Calculations on Ge_2Si≡Ge• near SiO$_2$ on relaxed Si$_{0.25}$Ge$_{0.75}$(001) (0.5 Å into the Si0.25Ge0.75 from interface 2, total charge +1, reaction: Ge-H + H on an anion → bare Ge + H2) with HSE06 (remark: one path at one site in one model; this method missed its lab check) yield an energy of the initial state relative to the neutral dangling bond alone, H2 in the gas and a hole at the valence edge of Si0.25Ge0.75 of 0.17 eV, an energy of the transition state relative to the neutral dangling bond alone, H2 in the gas and a hole at the valence edge of Si0.25Ge0.75 of 0.61 eV and an energy of the final state relative to the neutral dangling bond alone, H2 in the gas and a hole at the valence edge of Si0.25Ge0.75 of 0.35 eV.